Task: estimate the PBE+D3(BJ) result for Bi₂Te₂Se in R3̄m, No. 166 (-1% (0001) biaxial strain).
Answer: strain-induced change in total energy 1.422 meV per atom and direction-averaged in-plane stress σ_ip (positive for tension) -0.720 GPa

Q: What does DFT (PBE) give for C15 Laves phase BaPd₂?
A: The bulk modulus is 72 GPa.

Task: estimate the DFT (PBE) result for L11 PtCu in R3̄m, No. 166.
Answer: a 2.735 Å, unit-cell parameter c 12.96 Å, density 15.34 g/cc and avg. NN distance r_NN 2.676 Å
When PtCu (R-3m) is measured, a = 2.7, c = 12.9 Å (L1_1 (rhombohedral, ordered)). When PtCu (rhombohedral mineral, R-3m) is measured, the density is 15.63 g/cm³ (calculated from X-ray cell).

Task: estimate the r2SCAN meta-GGA result for intermetallic Ac₂ZnPb in Fm3̄m, No. 225.
Answer: calculated energy gap 0.00 eV

Task: estimate the DFT (PBE) result for Si₂CGe in P4̄m2, No. 115 (+2% (001) biaxial strain).
Answer: average DOS within approximately ±0.2 eV of the Fermi level 0.146 states/eV per atom, strain-induced change in total energy 5.260 meV per atom and direction-averaged in-plane stress σ_ip (positive for tension) 2.987 GPa

Task: estimate the DFT (PBEsol) result for alpha-quartz silica in P3₂21, No. 154 (-0.5% (0001) biaxial strain).
Answer: out-of-plane strain ε_⊥ for the (0001) orientation 0.105 %

Q: What does DFT-LDA give for Al₃PAs₂ in Imm2, No. 44 (under uniaxial strain of -2% in the [010] direction)?
A: The direction-averaged hole mass m_h (harmonic mean) is 0.279 m_e, the strain-induced change in total energy is 3.300 meV per atom and the uniaxial stress (tension positive) is -2.476 GPa.

Q: What does DFT (PBEsol) give for hcp aluminum?
A: The Debye temperature Θ_D from the average sound velocity is 382.0 K.
In experiments on Al (fcc, Fm-3m), the Debye temperature is 420 K (approximate).

Q: What does DFT (PBE) give for CsGeBrI₂ in P4/mmm, No. 123?
A: The calculated smallest direct gap is 0.483 eV.

Task: estimate the rVV10 result for HfZrSiGe in Pm, No. 6.
Answer: average DOS within approximately ±0.2 eV of the Fermi level 0.312 states/eV per atom

Q: What does PBE+D3(BJ) give for Al₄B₄N₄As₃P in P6̄m2, No. 187 (+4.5% (0001) biaxial strain)?
A: The out-of-plane strain ε_⊥ for the (0001) orientation is -1.010 %.

Q: What does r2SCAN meta-GGA give for the titanium tungsten niobium carbide TiW₂NbC₄ in Pmm2, No. 25?
A: The a is 2.972 Å, the unit-cell edge length b is 5.632 Å, the unit-cell parameter c is 5.182 Å, the density is 10.65 g/cc, the avg. NN distance r_NN is 2.189 Å and the shortest Nb–X distance (X in the first shell) is 2.247 Å.